- SrNiAs2 (Cmcm): r2SCAN majority-minus-minority spin polarisation of the current 0.00 %, smallest principal plasma frequency 2.27 eV, ω_p (maximum over directions) 4.73 eV, ρλ 21.0 10⁻¹⁶ Ω m², (ρλ)_min (best transport axis) 15.0 10⁻¹⁶ Ω m², resistivity scaling figure of merit ρ_0 × λ (worst axis) 51.4 10⁻¹⁶ Ω m²